First-principles data

an O vacancy with added 2 F near the interface of HfO2/SiO2 on Si(001), 0.1 Å into the amorphous SiO2 from interface 1, the upper (001) face of Si against SiO2; r2SCAN (remark: one site in one model; not checked against measurements); energy of the passivation reaction with respect to free F2 molecules, for a Fermi level at the center of the Si bandgap (negative values exothermic) -8.06 eV; passivation reaction energy (negative if exothermic) from 2 HF, releasing H2 (Fermi level at mid-gap of Si) -2.43 eV
hydroxylated α-cristobalite SiO2(101) (single silanols, 4.9 OH/nm²), reaction Y-O-H* + SiH3(NiPr2) → Y-O-SiH3* + HNiPr2 (next cycle's ligand exchange; following O-H* + YCp3 → O-Y(C5H5)2* + CpH and then O-Y(C5H5)2* + H2O → O-Y(C5H5)(OH)* + CpH and then O-Y(C5H5)(OH)* + H2O → O-Y(OH)2* + CpH; the grafted Y is bonded to three O and one OH of the surface), slab area 1.63 nm² per cell; RPBE//r2SCAN+rVV10 (remark: not checked against measurements; a surface group had already gained or lost an atom, unlike in the equation; the reference surface relaxed to a lower form; the starting fragment isn't quite the equation's); adsorption energy prior to reaction (negative values indicate binding) 0.81 eV; energy of reaction ΔE_r (reactants and products both separated) -1.00 eV; reaction energy ΔE from non-interacting reactants to adsorbed products, desorption not included 0.00 eV; desorption energy of the gas-phase product -1.00 eV
reaction Ni(CH2CHCH2)(Cp)* → Ni(Cp)* + CH2CHCH2* on Al/Ni-terminated NiAl(110) precovered with 22.4 Ni per nm², cell cross-section 0.94 nm^2; harmonic transition-state theory on r2SCAN+rVV10//rev-vdW-DF2 (remark: the same calculation in rev-vdW-DF2 missed its lab check on clean surfaces' barriers; the surface itself rearranges; may include the slab's own magnetism; the program warned about an electronic state; an adsorbate's ring lies on the surface, and has nearly left its metal; an adsorbed state may be short-lived; the layer rearranges into a higher form than its reference, and a lower one may exist; only an estimate, as no saddle converged; may be too fast, as any rise to the separated fragments isn't counted); log10 k_fwd (s⁻¹) at 200 °C 12.0; log10 k_fwd (s⁻¹) at 300 °C 12.2; log10 k_fwd (s⁻¹) at 400 °C 12.3
NaCl-type GaN with 25% Ca and 25% Sn substitution on the cation sublattice, unstressed, disorder represented by a single Ga24Ca12Sn12N48 quasirandom cell; HSE06 on r2SCAN+rVV10 geometries (remark: the same calculation in r2SCAN+rVV10 missed its lab check); energy relative to the wurtzite-type (B4) structure 320.1 meV per formula unit
SiO2 on 4H-SiC(11-20), C atom (bonded to 4 Si at 1.81 to 1.91 Å; bonded to the added Si; 2.3 Å into the 4H-SiC from the interface) at Si on C's site (charge +2; 2.6 Å into the 4H-SiC from the interface) in a stack; PBEsol ΔSCF on HSE06 geometries (remark: atoms' shifts narrowly missed their lab check; one small model of the interface; includes a wider rearrangement of the stack; atoms move off their sites); final-state (screening) contribution to the C 1s binding energy shift relative to the same atom in the defect-free structure -0.16 eV
InN (11-20) surface, otherwise clean, reaction H* + H* → H2(g) (recombinative desorption) at two bonded surface atoms (In-H and N-H), periodic surface cell, 1.40 nm²; RPBE//r2SCAN+rVV10 (remark: not checked against measurements); reaction energy to the separated products 1.04 eV; ΔE_r to the adsorbed product state, prior to desorption 1.11 eV; desorption energy of the gaseous product -0.07 eV
RuF5 on Ru/Si-terminated RuSi(110) (CsCl type) with 10.3 F/nm² precoverage, cell cross-section 0.97 nm^2; RPBE//rev-vdW-DF2 (remark: the same calculation in rev-vdW-DF2 missed its lab check on clean surfaces; the surface itself rearranges; the layer rearranges into a lower form than its reference; an adsorbed state may be short-lived; the layer has a lower arrangement that the search missed; the search may have missed a lower arrangement of the layer; may include a further rebuilding of the surface; the layer is metastable); ΔE_ads (negative for stable adsorption) -1.78 eV
the gas-phase ligand exchange InCl3 + SiF4 → InCl2F + SiClF3; transition-state theory with Eckart tunneling on ωB97M-V//ωB97X-D3(BJ) (remark: not checked against measurements; part of the path wasn't followed, so the barrier may be higher); log10 of the fraction of collisions leading to reaction at 100 °C (high-pressure limit) -13.9; log10 of the fraction of collisions leading to reaction at 200 °C (high-pressure limit) -11.2; log10 of the fraction of collisions leading to reaction at 300 °C (high-pressure limit) -10.0; log10 of the fraction of collisions leading to reaction at 400 °C (high-pressure limit) -9.2
t-HfO2:Na (P42/nmc) with 6.25% Na on the cation sublattice and 4.69% charge-compensating V_O on the O sublattice, unstressed, disorder represented by a single Hf30Na2O61 quasirandom cell; PBEsol (remark: the same calculation in r2SCAN+rVV10 missed its lab check; the tetragonal cell is distorted, and is tetragonal only on average); total energy difference with respect to the polar Pca2_1 polymorph -42.2 meV per formula unit
ZnTe (F-43m), vacancy of Te, net spin 0 μB at charge +2 and 1 μB at charge +1; DD-r2SCAN + one-dimensional multiphonon theory with HSE06 coupling (remark: one charge is never the lowest (negative U); one vibration describes it poorly; from an extrapolated curve; such values missed their lab check badly, and real capture can be far faster); direct NMP electron capture cross section, 300 K, charge state +2 1.1e-13 cm²; direct nonradiative multiphonon hole capture cross section at T = 300 K, initial charge state +1 2.8e-18 cm²
the reaction Ru(PhEt)(chd)* + O* → Ru(cyclo[CH2CHCHCHCHCH])(PhEt)* + OH* on Ru(10-15) precovered with 5.9 O per nm², 1.69 nm² cell, PhEt: ethylbenzene, chd: 1,3-cyclohexadiene; harmonic transition-state theory on RPBE//rev-vdW-DF2 (remark: a bond is so stretched that an adsorbate may be little more than its pieces; the layer rearranges into a higher form than its reference, and a lower one may exist; the barrier may be far too high, as the path may not begin at the reactant's lowest pose; the search may have missed a lower arrangement of the layer; a lower path, on which other bonds change too, may exist; only an estimate, as no saddle converged; may be too fast, as any rise to the separated fragments isn't counted); log10 of the forward rate constant in s⁻¹ at 200 °C, per site at unit coverages 1.6; log10 of the forward rate constant in s⁻¹ at 300 °C, per site at unit coverages 3.7; log10 of the forward rate constant in s⁻¹ at 400 °C, per site at unit coverages 5.3
slab model of the orthorhombic Pca21 HfO2 (101) surface (free-standing, 8 cation layers), polar axis along c, 3 HF adsorbed on each surface per 36 Å² cell; LDA on r2SCAN+rVV10 geometries (remark: not checked against measurements; it may have no barrier to the lower form; sensitive to the arrangement of H; only metastable); vacuum level offset ΔE_vac (positive polar face minus negative polar face) -2.25 eV